DFT results

At the transition-state theory on optB88-vdW//r2SCAN+rVV10 level, the reaction RuO2(OH)(μ-O)* + H2 → RuHO2(μ-O)* + H2O on methylated amorphous SiO2 (a model of SiOCH), with 2.8 Si-CH3 and 1.4 OH per nm², carrying the product of C-H* + RuO4 → C-(RuO4·H)* (1.45 nm² cell, gas at 10 Pa) (remark: not checked against measurements; one patch of a glass that a learned potential made; the slab may have a lower form; with estimated vibrations) shows a log10 of the site-normalized net reaction rate in s⁻¹ at 150 °C, with competing channels neglected of -13.7, a log10 of the site-normalized net reaction rate in s⁻¹ at 250 °C, with competing channels neglected of -10.6, a log10 of the site-normalized net reaction rate in s⁻¹ at 350 °C, with competing channels neglected of -8.5 and a log10 of the site-normalized net reaction rate in s⁻¹ at 450 °C, with competing channels neglected of -6.9.